DFT results

crystal, symmetry, system, functional, surface energy [J/m²]
Zr-Ga compound Zr3Ga2, No. 127, (211) face, DFT-r2SCAN, 1.82